Computed values

We ran r2SCAN meta-GGA on ZrPd$_4$Al$_3$(10-10) (space group R-3m, No. 166) (3.8 Å thick film) (remark: doubtful: it includes the strain energy of another functional's geometry) and found that its surface energy per unit area is 1.69 J m⁻².
We ran r2SCAN meta-GGA on vanadium incorporated on the Pd sublattice in delta-Pd$_2$Al$_3$ (1/18 substitution) and found that its density of states N(E) averaged over approximately E$_F$ ± 0.4 eV is 0.256 states/eV per atom, its spin polarization P close to the Fermi level is 1.87 %, its M$_{tot}$ per cell is 3.475 Bohr magnetons and its largest single-site spin moment (m$_{max}$) is 2.499 Bohr magnetons.
We ran r2SCAN meta-GGA on Hf$_6$CN$_2$ (space group P-31m, No. 162) and found that its lattice constant a is 5.610 angstrom, its unit cell dimension c is 5.211 angstrom, its density ρ is 12.99 g/cm^3, its ⟨d$_{NN}$⟩ is 2.261 angstrom and its closest atom–atom distance is 2.260 angstrom.
We ran PET-OMat-S (machine-learned potential) on Ag$_2$Al(010) (space group P2$_1$/m, No. 11) (8.9 Å thick film) and found that its surface energy per unit area is 0.88 J m⁻².